GeBi2Se4 (No. 166), at 1.5 GPa by r2SCAN+rVV10 → softest optical mode frequency at q = 0 (negative if unstable) 34.69 cm^-1
Pb4CdSe5 (No. 87) by N12-SX → calculated band gap Eg 1.20 eV
CdGePSb (No. 24) by DFT-r2SCAN → softest optical mode frequency at q = 0 (negative if unstable) 46.46 cm^-1
InGaSe2 (Pmn21) by N12 (remark: doubtful: it relaxed to a cell whose proportions differ from the given one's by over 8%) → bulk modulus B 22 GPa